DFT results

With CHGNet 0.3.0 (machine-learned potential), we obtain for Y3VO6 (R3) a frequency of the lowest Γ-point optical mode (negative values denote imaginary frequencies) of 124.0 1/cm.